Crystal	Symmetry	System	Functional	Remark	Result
ordered In₀.₅Al₀.₅Sb	P4̄m2	Sbᵢ defect	r2SCAN+rVV10 with HSE06 band edges	further charges may be stable	number of unpaired electrons per defect of charge +3 0.00; number of unpaired electrons per defect of charge +1 0.00; number of unpaired electrons per defect of charge 0 1; number of unpaired electrons per defect of charge -1 0.00
Mg6CdZnO8	P4/mmm	N on O's site, site 2f at 0 0.5 0	r2SCAN with HSE06 band edges	-	number of unpaired electrons per defect of charge 0 1; number of unpaired electrons per defect of charge -1 0.00
Br4 Li2 Mg1	Cmmm	Na_Mg defect	r2SCAN with HSE06 band edges	further charges may be stable	number of unpaired electrons per defect of charge 0 1; number of unpaired electrons per defect of charge -1 0.00
Ge1 La2 Mg1 O6	R3̄	v_Ge defect	r2SCAN with HSE06 band edges	further charges may be stable	number of unpaired electrons per defect of charge -4 0.00
beta-GeSe2	P21/c	As on Ge's site, site 4e at 0.16 0.5 0.3	r2SCAN+rVV10 with HSE06 band edges	-	number of unpaired electrons per defect of charge +1 0.00; number of unpaired electrons per defect of charge 0 1; number of unpaired electrons per defect of charge -1 0.00
Ba1 H2 O10 V2 Zn3	R3̄m	N_O defect, Wyck. 6c, x/a = 0, y/b = 0, z/c = 0.21	r2SCAN with HSE06 band edges	By its imaginary polar vibration the perfect crystal would distort at 0 K, and these numbers are for the undistorted form	number of unpaired electrons per defect of charge +1 2; number of unpaired electrons per defect of charge 0 1; number of unpaired electrons per defect of charge -1 0.00
silicon dioxide (SiO₂)	Cc	Al_Si defect, Wyckoff position 4a (0, 0.13, 0)	r2SCAN with HSE06 band edges	further charges may be stable	number of unpaired electrons per defect of charge 0 1; number of unpaired electrons per defect of charge -1 0.00
c-indium(III) oxide	-	Bi_In defect, 24d: 0.28, 0, 0.25	r2SCAN with HSE06 band edges	further charges may be stable	number of unpaired electrons per defect of charge +2 0.00; number of unpaired electrons per defect of charge +1 1; number of unpaired electrons per defect of charge 0 0.00
stannite CZGS	-	v_Ge defect	r2SCAN with HSE06 band edges	-	number of unpaired electrons per defect of charge +2 0.00; number of unpaired electrons per defect of charge 0 0.00; number of unpaired electrons per defect of charge -1 1; number of unpaired electrons per defect of charge -2 2; number of unpaired electrons per defect of charge -3 1
Ag6Mo10O33	P-1	N on O's site, site 2i at 0.19 0.18 0.52	r2SCAN with HSE06 band edges	-	number of unpaired electrons per defect of charge +1 0.00; number of unpaired electrons per defect of charge 0 1; number of unpaired electrons per defect of charge -1 0.00
cubic Sc2O3	Ia-3	C on O's site	r2SCAN with HSE06 band edges	-	number of unpaired electrons per defect of charge -2 0.00
alpha-zinc pyrovanadate	-	Znᵢ defect	r2SCAN with HSE06 band edges	further charges may be stable	number of unpaired electrons per defect of charge +2 0.00; number of unpaired electrons per defect of charge +1 1